Compound, Case, Method, Remark, Result
tetragonal TiBaO3, Au-for-Ti substitution (Au_Ti), r2SCAN with HSE06 band edges, "the perfect host is probably unstable at 0 K; spin-orbit coupling matters here, and is left out; less sure for a partly filled d or f shell; the host's gap is unsure", transition level above valence band (+1/-1) 1.38 eV; transition level below conduction band (+1/-1) 1.93 eV; transition level above valence band (-1/-2) 2.25 eV; transition level below conduction band (-1/-2) 1.05 eV; transition level above valence band (-2/-3) 2.71 eV; transition level below conduction band (-2/-3) 0.60 eV
periclase (MgO), "B-for-Mg substitution paired with a Mg vacancy (B_Mg–V_Mg), charge -1, atom: Mg with 6 O at 2.02 to 2.53 Å, 3.9 Å from the defect", PBEsol ΔSCF on r2SCAN geometries, "such values missed their lab check, which had only other elements; the frozen core may make Mg's shifts 10 to 20% too large", core-level Mg 2p binding-energy shift (relative to the perfect crystal) 0.18 eV
step Al(CH3CH(CH2)CH3)2(EtCp)* ⟶ Al(CH3CH(CH2)CH3)2* + (EtCp)* over Al-terminated Ni2Al3(10-11), -, harmonic transition-state theory on optB88-vdW//rev-vdW-DF2, "the same calculation in rev-vdW-DF2 missed its lab check on barriers; an adsorbate's ring lies on the surface, and has nearly left its metal", log10 of the forward rate constant in s⁻¹ (200 °C) 10.8; log10 of the forward rate constant in s⁻¹ (300 °C) 11.2; log10 of the forward rate constant in s⁻¹ (400 °C) 11.4
amorphous oxide of In and Zn in the atomic ratio 1:3, "In atom (bonded to 6 O; 3.54 Å from the defect) at an O vacancy with one H 3.4 Å away (charge -1; as H on metal; the missing O was bonded to 4 Zn; the metals nearest to the vacant site are In at 1.8 Å, Zn at 1.9 Å, Zn at 1.9 Å, Zn at 2.7 Å and Zn at 3.1 Å)", r²SCAN, "such values missed their lab check, which had only other elements; a learned potential made the glass; it may ionize in a larger cell; metals trap two of the electrons, and in HSE06 such forms are almost never as stable as charge +1", quadrupole coupling C_Q of ¹¹⁵In -205 MHz; field-gradient asymmetry η 0.43